{"compound": "brookite TiO2(100) (Pbca, free-standing slab, 6 cation layers)", "system": "(a, b, c) = (9.2, 5.4, 5.1) Å for indexing, 2:1 Cl-for-O exchange on both faces, 1 O replaced per face per 28 Å² cell", "method": "LDA on r²SCAN+rVV10 geometries", "remark": "not checked against measurements; these methods wrongly put other TiO2 phases below rutile", "energy relative to the bulk rutile (P42/mnm) phase and free HCl and H2O at 0 K [meV per cation]": 157.5, "E_rel of the parent bulk (ref. bulk rutile, P42/mnm) [meV per cation]": -31.7}
{"compound": "the gas-phase addition MoO2F2 + SiH4 → MoH(O)(SiH3O)F2", "method": "ωB97X-D3(BJ)", "298 K reaction entropy at 1 bar [J/(mol K)]": -124.0, "ZPE contribution to the enthalpy of reaction [kJ mol⁻¹]": 9.0}
{"compound": "alpha-quartz SiO2", "space_group": "P3221", "system": "Al on Si's site next to Mg on Si's site, charge -1", "method": "DFT (r2SCAN)", "atoms-in-molecules (AIM) charge of one oxygen atom 1.1 Å from the defect's center [e]": -0.80, "atoms-in-molecules (AIM) charge of one oxygen atom 2.1 Å from the defect's center [e]": -0.88, "atoms-in-molecules (AIM) charge of one oxygen atom 2.2 Å from the defect's center [e]": -1.62, "O Bader charge (mean of 2 atoms, 2.4 Å from defect centre) [e]": -1.60, "atoms-in-molecules (AIM) charge of one oxygen atom 3.0 Å from the defect's center [e]": -1.61, "atoms-in-molecules (AIM) charge of one oxygen atom 3.1 Å from the defect's center [e]": -1.59}
{"compound": "zinc-blende-type Ga0.75Sc0.25N alloyed with Y at a cation fraction of 8.33%", "system": "fully relaxed Ga32Sc12Y4N48 supercell, one special quasi-random structure", "method": "DFT-PBEsol", "remark": "not checked against measurements", "total energy difference with respect to the wurtzite phase [meV per formula unit]": 64.4}
{"compound": "the gas-phase dissociative electron attachment e⁻ + MoO2Cl(OMe) → MoO2(OMe) + Cl⁻", "method": "ωB97M-V//ωB97X-D3(BJ)", "remark": "not checked against measurements", "E_th (thermochemical, 0 K) [eV]": 0.62}
{"compound": "gaseous MoCl5(SH)", "system": "name: pentachloro(sulfanyl)molybdenum", "method": "B2GP-PLYP-D3(BJ)//ωB97X-D3(BJ)", "remark": "not checked against measurements", "IP_vert [eV]": 10.15, "ionization energy (adiabatic, cation rearranged) [eV]": 8.26, "EA_vert [eV]": 3.73, "adiabatic electron affinity (AEA) [eV]": 4.19, "anion VDE [eV]": 4.25}
{"compound": "gas-phase reaction WOI3 → WI3 + O", "method": "RPBE//PBE0-D3(BJ)", "remark": "not checked against measurements", "ΔH_rxn at 298 K [kJ mol⁻¹]": 691.2}
{"compound": "dissociation of SiI2N(C(CH3)(NCH3))(CH3)* into SiIN(C(CH3)(NCH3))(CH3)* and I* on the Si-terminated (011) surface of MnP-type RhSi (axes b < a < c)", "method": "harmonic transition-state theory on rev-vdW-DF2", "remark": "this method missed its lab check on barriers; the saddle has no imaginary mode on a rigid slab", "decadic logarithm of the forward rate coefficient in s⁻¹ at 200 °C": 12.3, "decadic logarithm of the forward rate coefficient in s⁻¹ at 300 °C": 12.3, "decadic logarithm of the forward rate coefficient in s⁻¹ at 400 °C": 12.3, "log₁₀(k_−1/s⁻¹), reverse step, per site with θ = 1 for each reacting adsorbate, T = 300 °C": 6.7}
{"compound": "zinc-blende GaP", "space_group": "F-43m", "system": "interstitial H, charge 0, spin 1/2, about C3v symmetry, nucleus: P with 4 Ga at 2.35 to 2.36 Å, 4.52 Å from the atom with the most spin, mean of 6 alike", "method": "hybrid DFT (HSE06)", "remark": "this charge is never the stable one", "local spin population from Voronoi analysis [electrons]": 0.006, "s-orbital spin population in the atom's PAW sphere [electrons]": 0.001, "net p-electron spin within the atom's projector augmented-wave sphere [electrons]": 0.002}
{"compound": "W_3 on Ge(100)-(2×1) fully terminated by H at one H per dimer atom", "system": "most stable structure found, including reactions with the surface", "method": "rev-vdW-DF2", "remark": "the same calculation in r2SCAN+rVV10 missed its lab check; may include a change of the surface itself; it reacts with the surface, and a lower structure may well be missing", "cluster binding energy per atom vs. separated adatoms on the surface (positive = bound) [eV]": 1.44, "energy per metal atom referenced to the bulk phase of the metal [eV]": 2.04, "mean adsorption energy per atom relative to free atoms (positive = exothermic) [eV]": 6.69}
{"compound": "3C-silicon carbide", "system": "manganese substitutional on silicon, chemical potentials referenced to the elemental phases", "method": "rev-vdW-DF2 with HSE06 band edges", "remark": "not checked against measurements", "formation energy ΔE_f with the Fermi level at the center of the bandgap [eV]": 2.41, "equilibrium charge state for a mid-gap Fermi level [e]": 1}
{"compound": "LuCd2", "space_group": "P6/mmm", "method": "DFT-PBEsol", "remark": "not checked against measurements; the lattice has imaginary phonons at 295 K in one or more functionals", "(ħω_p,a)² [eV²]": 27.3, "square of the intraband plasma energy along the c axis [eV²]": 51.2}
{"compound": "a-In–Ga–Zn–O with cation ratio In:Ga:Zn = 1:1:4", "system": "O atom (bonded to 1 Ga and 3 Zn; 3.34 Å from the defect) at interstitial H (charge -1; as a hydroxyl; nearest metals Ga at 2.4 Å, Zn at 2.5 Å, Zn at 2.6 Å, Ga at 2.8 Å and Ga at 3.0 Å)", "method": "DFT (r2SCAN)", "remark": "not checked against measurements; a learned potential made the glass; it may ionize in a larger cell; metals trap two of the electrons, and in HSE06 such forms are almost never as stable as charge +1; without the cell's charged background, about 0.2 eV higher per unit of positive charge; with the core hole its sign may differ", "initial-state contribution to the O 1s binding energy shift from the average over O atoms in the defect-free film [eV]": -0.23, "defect-induced initial-state shift in the O 1s binding energy of the same atom [eV]": -0.27}
{"compound": "ordered Hf0.5Zr0.5O2", "space_group": "Cmmm", "system": "bromine substitutional on oxygen, site 4g, first coordination shell of 1 Hf and 2 Zr, d_avg = 2.10 Å", "method": "hybrid DFT (HSE06)", "remark": "a lower state may be missing; a charge may not be stable; this method missed its lab check on levels", "no-phonon line energy for hole trapping by the defect in charge state 0 [eV]": 4.97, "d_FC (hole capture, initial charge state 0) [eV]": 0.74, "mean phonon energy E_ph for capture of a hole by the 0 charge state [meV]": 74, "lower bound to the Huang-Rhys S factor for hole capture at a centre in charge state 0": 10.1, "classical barrier ΔE_b for non-radiative hole capture in the 0 charge state [eV]": 6.00, "peak photon energy emitted if hole capture by the 0 charge state is radiative [eV]": 4.23}
{"compound": "Ru(0001) whose terrace holds 1.0 Cl atoms per nm²", "system": "etch step *RuCl2 + *Cl → RuCl3(g) (the Ru is an adatom, and takes Cl from the terrace), lateral cell area of 1.01 nm²", "method": "r²SCAN+rVV10", "remark": "the saddle covers only part of the step; the saddle may be that of another motion", "TS Bader partial charge on the reacting Cl atom [e]": -0.49}
{"compound": "HfO2 + 3.12 at.% Mg (cation basis), orthorhombic Pbca, antipolar, with 1.56% of O sites empty to balance the dopant charge", "system": "lattice-matched to the polar phase's (111) plane under +2% biaxial strain, own minimum-energy orientation, cation disorder from a single Hf31MgO63 SQS", "method": "DFT-PBEsol", "remark": "not checked against measurements", "calculated electronic band gap (counting any defect levels) [eV]": 3.85}